First-principles data

La4Rh3 (I-43d) (r2SCAN structure) was studied in LAK + Boltzmann transport with a constant mean free path (remark: the same calculation in r2SCAN missed its lab check), where its effective carrier density derived from the magnitude of the averaged Hall coefficient at 295 K equals 3.41 ×10²² cm⁻³ and its 295 K Hall mobility per nm of MFP equals 0.691 cm² V⁻¹ s⁻¹. YIr2Si2 (P4/nmm) (r2SCAN structure) was studied in PBEsol + Boltzmann transport with a constant mean free path (remark: the same calculation in r2SCAN missed its lab check; so anisotropic that a polycrystal's value can lie far from the mean), where its effective carrier density derived from the magnitude of the averaged Hall coefficient at 295 K equals 2.53 ×10²² cm⁻³ and its 295 K Hall mobility per nm of MFP equals 1.60 cm² V⁻¹ s⁻¹.